Tl + Pb system (two neutral atoms in free space), lowest-energy state found, with respect to the isolated atoms | scalar-relativistic CCSD(T) (remark: not checked against measurements; lacks spin-orbit coupling, which matters here) | E_int at R = 1.2 Å: 181.0 eV | E_int at R = 1.3 Å: 118.2 eV | E_int at R = 1.4 Å: 76.78 eV | E_int at R = 1.5 Å: 49.97 eV | E_int at R = 1.6 Å: 32.47 eV | E_int at R = 1.8 Å: 13.40 eV
Ga + Au system (two neutral atoms in free space), lowest-energy state found, with respect to the isolated atoms | scalar-relativistic r2SCAN (remark: not checked against measurements) | E_int at R = 1.4 Å: 28.92 eV | E_int at R = 1.5 Å: 16.89 eV | E_int at R = 1.6 Å: 9.162 eV | E_int at R = 1.8 Å: 1.039 eV | E_int at R = 2 Å: -2.169 eV | E_int at R = 2.2 Å: -3.266 eV
B + Pt system (two neutral atoms in free space), lowest-energy state found, with respect to the isolated atoms | scalar-relativistic Hartree-Fock (remark: not checked against measurements) | E_int at R = 0.2 Å: 6187.5 eV | E_int at R = 0.25 Å: 3798.4 eV | E_int at R = 0.3 Å: 2493.7 eV | E_int at R = 0.35 Å: 1692.5 eV | E_int at R = 0.4 Å: 1177.1 eV | E_int at R = 0.45 Å: 840.3 eV
Sr + La system (two neutral atoms in free space), lowest-energy state found, with respect to the isolated atoms | scalar-relativistic MP2 (remark: not checked against measurements; less sure, as one determinant describes the pair poorly) | E_int at R = 0.5 Å: 3004.9 eV | E_int at R = 2.4 Å: 2.060 eV | E_int at R = 2.6 Å: 1.456 eV | E_int at R = 2.8 Å: 0.898 eV | E_int at R = 3 Å: 0.534 eV